Compound & Symmetry & Case & Theory & Remark & Result \\
\hline
Al2In2AsSb3 & C2, #5 & - & PBEsol & - & formation energy -0.14 eV/atom \\
Cu3Ge & P4/mmm, #123 & with the lattice vectors of Pd3Ge & r²SCAN+SOC & - & density of states within about 0.4 eV of the Fermi level 0.344 states/eV per atom \\
Al4NPAs2 & P-42m, #111 & - & PET-MAD-S 1.6 (machine-learned potential) & - & volume 18.4 Å³/atom \\
CdGa4P4Se & R3m & -1% uniaxial strain along [0001] & PBEsol & - & volume 21.3 Å³/atom \\
ZnAl2Se3Te & P1, #1 & - & PET-OMAD-S (machine-learned potential) & - & bulk modulus 39 GPa \\
SrCu2Al3 & P6/mmm, #191 & - & MS-B86bl & - & density of states within about 0.2 eV of the Fermi level 0.310 states/eV per atom \\
Ru4GeSi & P4/mmm, #123 & - & r2SCAN & - & volume 15.1 Å³/atom \\
eta-AuSn4 & Ccce, #68 & +1.6% [001] uniaxial strain, lateral dimensions fixed & PBEsol & - & density of states within about 0.2 eV of the Fermi level 0.456 states/eV per atom; energy relative to the unstrained cell 1.768 meV/atom; uniaxial stress, positive in tension 1.439 GPa \\
CdZn7Se2Te6 & Pmm2 & +1.6% biaxial strain in the (010) plane, other dimensions held & PBEsol & doubtful & mean electronic relative permittivity 8.986; long-wavelength refractive index (mean over directions) 2.998 \\
CsCl-type LiAu & - & (1,1) superlattice & r2SCAN & - & density of states within about 0.4 eV of the Fermi level 0.223 states/eV per atom \\
Cs2RuClBr5 & I4mm, #107 & - & PBEsol & - & lattice constant a 7.372 Å; lattice constant c 10.57 Å; density 4.634 g/cm³; mean distance to the nearest neighbour 2.713 Å \\
I2Cl & C2 & - & r²SCAN+D3(BJ) & doubtful: it relaxed to a cell whose proportions differ from the given one's by over 8% & highest zone-centre vibration of the computed cell 254.2 cm⁻¹ \\
GaAlBSbP2 & C2 & - & MACE-MPA-0 (machine-learned potential) & - & formation energy -0.08 eV/atom \\
PtCuAl2 & P-6m2, #187 & - & MACE-MPA-0 (machine-learned potential) & - & bulk modulus 125 GPa \\
half-Heusler NaZnSb & - & - & PBEsol & - & longitudinal speed of sound in a polycrystal 3.953 km/s; transverse speed of sound in a polycrystal 2.304 km/s; elastic Debye temperature 268.9 K \\
CuCl3 & C2/m, #12 & ε_[001] = -3.6%, uniaxial & HISS & - & largest spin moment on one atom 0.825 μB \\